First-principles data

compound; functional; remark; result
AlCd on top of SiO2; r²SCAN; a learned potential made the glass; "effective work function of the metal on the dielectric 3.99 eV; vacuum work function of the electrode cleaved from the insulator 4.06 eV; work of adhesion W_ad for rigid separation 0.461 J m-2"
Ni3W on top of Al2O3; r²SCAN; "a learned potential made the glass; this method failed a lab check: effective work function on HfO₂"; effective work function of the metal on the dielectric 4.39 eV
Sc3Zr on amorphous SiO2; r²SCAN; a learned potential made the glass; "effective work function of the metal on the dielectric 3.44 eV; vacuum work function of the electrode cleaved from the insulator 3.04 eV; work of adhesion W_ad for rigid separation 3.88 J m-2"
MoNi on top of HfO2; r²SCAN; "a learned potential made the glass; this method failed a lab check: effective work function on HfO₂"; effective work function of the metal on the dielectric 4.06 eV
Au3Nb on amorphous ZrO2; r²SCAN; "a learned potential made the glass; this method failed a lab check: effective work function on HfO₂"; effective work function of the metal on the dielectric 4.50 eV
Ti3Sr on top of SiO2; r²SCAN; a learned potential made the glass; "effective work function of the metal on the dielectric 2.65 eV; vacuum work function of the electrode cleaved from the insulator 2.46 eV; work of adhesion W_ad for rigid separation 2.60 J m-2"
ScW on top of SiO2; r²SCAN; a learned potential made the glass; "effective work function of the metal on the dielectric 3.34 eV; vacuum work function of the electrode cleaved from the insulator 3.04 eV; work of adhesion W_ad for rigid separation 3.29 J m-2"
Sr3Ir on top of HfO2; r²SCAN; "a learned potential made the glass; this method failed a lab check: effective work function on HfO₂"; effective work function of the metal on the dielectric 3.26 eV